First-principles data

## C14 ZrAl2 (P63/mmc)
PET-OMATPES (a learned potential that was trained on r2SCAN), at its own relaxed structure and not DFT's results
cell volume per atom: 17.6 Å³ per atom